Computed values

Compound; Case; Theory; Remark; Result
hydroxylated α-cristobalite SiO2(101) (single silanols, 4.9 OH/nm²); gain peak (mostly the symmetric C-H stretch of CH3 bonded to Ga) in the infrared difference spectrum (after less before, reacting groups only, field normal to the surface, 20 cm-1 line width) of the step O-H* + GaMe3 → O-GaMe2* + CH4, 1.6 nm² per periodic cell; r2SCAN+rVV10; "such values missed their lab check in r2SCAN+rVV10; the product may have lower forms"; vibrational frequency in the harmonic approximation 3026 1/cm
In2O3 in the amorphous phase; "In atom (bonded to 5 O; to 6 O without the defect; 2.59 Å from the defect) at an O vacancy (charge +2; the missing O was bonded to 4 In; nearest metals In at 2.3 Å, In at 2.5 Å, In at 2.5 Å, In at 2.6 Å and In at 3.1 Å)"; LAK on r2SCAN geometries; "such values missed their lab check, which had only other elements; a learned potential made the glass"; ¹¹⁵In NQCC (C_Q) 151 MHz
V_O in a-In-Ga-Zn-O (In:Ga:Zn = 4:1:1); 174-atom model no. 2; r2SCAN + transition-state theory; "a learned potential made the glass; not checked against measurements; the highest saddle's energy is only estimated; corrected for the glass's own relaxation"; "log10 of the defect diffusion coefficient in cm²/s for charge state +2 at 100 °C -21.9; log10 of the defect diffusion coefficient in cm²/s for charge state +2 at 200 °C -17.6; log10 of the defect diffusion coefficient in cm²/s for charge state +2 at 300 °C -14.8; log10 of the defect diffusion coefficient in cm²/s for charge state +2 at 400 °C -12.9"
amorphous In-Ga-Zn-O (In:Ga:Zn = 2:2:1); "O atom (bonded to 3 In and 1 Zn; 3.57 Å from the defect) at interstitial H (charge -1; as H on metal; nearest metals Ga at 1.6 Å, In at 1.9 Å, Ga at 2.7 Å, Zn at 3.1 Å and Ga at 3.2 Å)"; HSE06 on r2SCAN geometries; "such values missed their lab check; a learned potential made the glass; usually not the lowest form at this charge; the sign means little, as η is near 1"; nuclear quadrupole coupling constant C_Q of ¹⁷O 2.97 MHz